Calculated properties

r2SCAN+rVV10 gives a full inhibitor layer of ethanethiol (bound by EtSH → C2H5S* + ½ H2) on pristine Cu(111) (6.1 molecules per nm² in a 1.48 nm² surface cell) a Φ of 3.17 eV.